First-principles data

formula, symmetry, system, theory, remark, result, observed
Co5Ni4CuAg2, Cm, -, r2SCAN, "doubtful: the cells may differ in a second way, such as a distortion that only some of them made, so their differences needn't come from the stated change", mixing energy relative to Co5Ni4Cu3 and Co5Ni4Ag3 in the Cm structure 48.04 meV/atom, -
Cs2K2ZnBi2 intermetallic, #166, -, LDA, -, directional harmonic mean hole mass ⟨1/m_h*⟩⁻¹ 1.123 m_0; Hill shear modulus 6.42 GPa; VRH Young's modulus 16.82 GPa; C11 25.98 GPa; C12 11.36 GPa; C13 5.72 GPa, -
barium nickel tin antimonide (BaNi2SnSb), #129, "neutral point defect V_Ba, 30-atom simulation cell", HSE06, -, electronic density of states near the Fermi level (within about 0.4 eV) 0.483 states/eV per atom, -
RbSiH3, P21/m, -, PBEsol+D3(BJ), -, directional harmonic mean hole mass ⟨1/m_h*⟩⁻¹ 1.001 m_0, -
Zr8Zn4In3Ga, Immm, -, SOGGA, -, calculated E_gap 0.00 eV, -
Cu2HgSnSeTe3, #8, "point defect Br_Se, site fraction 1/4", GAM, doubtful: it includes the strain energy of another functional's geometry, substitution energy E_sub -0.20 eV, -
chalcopyrite AgGaTe2, -, -, HSE06, -, calculated width of the largest electronic gap close to E_F 1.177 eV; calculated energy gap between occupied and unoccupied states 1.177 eV, "band gap = 1.32 eV (chalcopyrite, direct)"
Ti2InN MAX phase, -, "point defect Se_N, site fraction 1/8", r2SCAN, -, unit cell dimension a 3.135 Å; c-axis lattice parameter 14.07 Å; mean dopant-site bond length (CN = 6) 2.368 Å; relative change in mean atomic volume 4.638 %, -
chalcopyrite CdGeP2, I-42d, "V substituting for Cd, 25% V", PBEsol+DMFT, -, highest long-lived on-site d-electron moment in the paramagnetic (PM) phase 2.835 μB; maximum instantaneous local moment of a d shell 3.079 μB, -
calcium iridium nickel antimonide (Ca2IrNi4Sb3), #21, -, GAM, doubtful: it relaxed to a cell whose proportions differ from the given one's by over 8%, electronic density of states near the Fermi level (within about 0.4 eV) 0.847 states/eV per atom, -
VFe5Pd2 intermetallic, #139, -, PBEsol, doubtful, average volume per atom 12.2 Å³/atom, -
In2Ga2P3As, R3m, "neutral Ga-on-In antisite (site 2 of 4), 48-atom cell, from the pure elements", r2SCAN+rVV10, doubtful: it includes the strain energy of another functional's geometry, formation energy E_f -0.40 eV, -
Mg4AuCu intermetallic, #97, -, PBEsol, -, electronic density of states near the Fermi level (within about 0.4 eV) 0.363 states/eV per atom, -
lithium copper oxide (Li5CuO4), -, "film with its surfaces parallel to the (100) planes, roughly 10 angstroms thick, using the ordered phase's crystallographic axes, outermost lithium atoms replaced by sodium", HSE06, -, ionization potential (IP) 2.85 eV, -
V2Mo2Ge3Si5, #38, -, LDA, -, electronic density of states near the Fermi level (within about 0.4 eV) 0.363 states/eV per atom, -
GeO2, #33, "(100) surface, 5.2 Å thick film", r2SCAN+D3(BJ), doubtful: it includes the strain energy of another functional's geometry, surface energy per unit area 0.74 J/m^2, -
TiInNi2O6, R3, -, PBEsol, -, calculated E_gap 0.00 eV, -
zirconium titanium silicide (ZrTi2Si2), #127, -, SG4, -, ΔH_f -0.88 eV/atom, -
La2Rh, R-3m, "(11-20) surface, 10.6 Å film", optPBE-vdW, -, electron work function 3.17 eV, -
SrMg4, I4/m, "(110) surface, 20.3 Å film", r2SCAN, -, surface energy per unit area 0.69 J/m^2, -
yttrium molybdenum selenide (YMo6Se8), #148, "point defect Br_Se (next to 3 Mo and 1 Y), site fraction 1/16", PBEsol, -, electronic density of states near the Fermi level (within about 0.4 eV) 0.271 states/eV per atom, -
NiAgIn4 intermetallic, #123, "neutral point defect Ni_In, 24 atoms per supercell, pure elements as reference", HSE06, doubtful: it includes the strain energy of another functional's geometry, formation energy E_f 1.20 eV, -
SrPdF6, R-3, "S substituting for F, 1 in 24", WC, doubtful: it includes the strain energy of another functional's geometry, substitution energy E_sub 3.43 eV, -
VZnCd2Ga3 intermetallic, #12, -, PBEsol, doubtful: the cell and its end members may not have kept one structure, mixing energy relative to VZn3Ga3 and VCd3Ga3 in the R-3m structure 11.44 meV/atom, -
Zr4RuRh, P4/mmm, "(110) surface, 6.9 Å film", r2SCAN+rVV10, doubtful, electronic density of states near the Fermi level (within about 0.2 eV) 0.995 states/eV per atom, -
zirconium tantalum tungsten carbide (Zr2TaWC4), #10, -, r2SCAN, -, electronic density of states near the Fermi level (within about 0.4 eV) 0.289 states/eV per atom, -
rhodium nickel platinum germanide (Rh4Ni3PtGe4), #215, -, r2SCAN, -, electronic density of states near the Fermi level (within about 0.4 eV) 0.439 states/eV per atom; Hill shear modulus 58.35 GPa; VRH Young's modulus 158.7 GPa; mixing energy relative to RhPtGe and RhNiGe in the F-43m structure 11.30 meV/atom; isotropic Poisson ratio (VRH) 0.360; aggregate compressional wave velocity V_P 5.145 km s⁻¹, -
BaMg6Al2 intermetallic, #123, "point defect Sn_Mg (12-fold site), site fraction 1/48", TM, doubtful: it includes the strain energy of another functional's geometry, substitution energy E_sub -0.71 eV, -
Pd2TlSe3, P-3m1, "Ir substituting for Pd (6-fold site), 1 in 12", HSE06, doubtful, calculated width of the largest electronic gap close to E_F 0.239 eV, -
titanium silicide (TiSi), #63, "(010) surface, 4.7 Å thick film", PET-OMat-S (machine-learned potential), -, surface energy per unit area 1.61 J/m^2, -
calcium platinum germanide (CaPt4Ge2), #136, "neutral point defect H_i, 28 atoms per supercell, pure elements as reference", r2SCAN, -, formation energy E_f 0.50 eV, -
TiPt3S3Se5, #8, -, r2SCAN+D3(BJ), -, average volume per atom 20.7 Å³/atom, -